{"formula": "C2H10N2OSe3W", "sg": "P21/c", "xc": "HSE06+D3", "average distance from the Se site to the atoms in its nearest-neighbour shell [Å]": 2.431}
{"formula": "Ru6Pt6CuNi3", "sg": "Fmm2", "xc": "SevenNet-l3i5 (machine-learned potential)", "arithmetic mean of the Voigt and Reuss shear moduli [GPa]": 61.90, "VRH Young's modulus [GPa]": 171.8, "isotropic Poisson ratio (VRH)": 0.388, "polycrystalline P-wave velocity [km s⁻¹]": 4.735, "transverse acoustic velocity vT in polycrystalline form [km s⁻¹]": 2.027, "Debye temperature from elastic constants [K]": 283.7}
{"formula": "Hf3Zr3PdSb2", "sg": "P-62m", "xc": "WC", "density of states within about 0.2 eV of the Fermi energy [states/eV per atom]": 0.670}
{"formula": "Ge₂Nb₂Si₄W", "sg": "C2/m", "xc": "PBEsol", "density of states within about 0.2 eV of the Fermi energy [states/eV per atom]": 0.271}